DFT results

[LDA] FeSi [P6_3/mmc, #194], initial structure: NiAs type (remark: doubtful): magnetic moment per atom = 0.00 μ_B/atom; vs experiment: FeSi (phase not stated): saturation moment per atom = 0.1 μB (5 K, disordered alloy, per Fe atom, magnetisation measurements)
[HSE06] Ir2Co3PtAl2 [Pmmm], -1% biaxial strain in the (001) plane: magnetic moment per atom = 0.88 μ_B/atom
[PBEsol] Cr4Al11 [P-1, #2], uniaxial ε_[100] = +3.6%, ε_⊥ = 0: magnetic moment per atom = 0.30 μ_B/atom
[SOGGA] Cr2WCo5 [Cmmm, #65]: magnetic moment per atom = 0.04 μ_B/atom
[HSE06] TaNb2CrN4 [R3m, #160]: magnetic moment per atom = 0.35 μ_B/atom
[TM] NiZrO3 [R-3, #148]: magnetic moment per atom = 0.00 μ_B/atom
[PBEsol0] Mg2MnIBr5 [Cm, #8], collinear AFM, moments changing sign from one (110) plane to the next: magnetic moment per atom = 0.00 μ_B/atom
[LDA (VWN)] UCuSn [P6_3/mmc, #194]: magnetic moment per atom = 0.79 μ_B/atom
[PBEsol] MnBr2 [P4/nbm, #125]: magnetic moment per atom = 0.00 μ_B/atom
[PBEsol] Sc4WMn5 [P4/mmm, #123], ferromagnetic (remark: doubtful): magnetic moment per atom = 0.52 μ_B/atom
[HSE03] Ba2MnO3 [P-3m1, #164], pressurized to 4 GPa: magnetic moment per atom = 0.83 μ_B/atom
[PBEsol+SOC] ScFe4Ga [F-43m, #216], parallel spins: magnetic moment per atom = 1.02 μ_B/atom
[r2SCAN] RuAg4Cu5 [P3m1]: magnetic moment per atom = 0.11 μ_B/atom
[r2SCAN] MgFeIr [Imma, #74], moments alternating up-down-up-down: magnetic moment per atom = 0.00 μ_B/atom
[TPSS] Mn2FeGaN [P4/mmm, #123]: magnetic moment per atom = 1.57 μ_B/atom
[PBEsol] EuSrTi2O6 [I-42m, #121], +1.5% biaxial strain parallel to (001): magnetic moment per atom = 0.68 μ_B/atom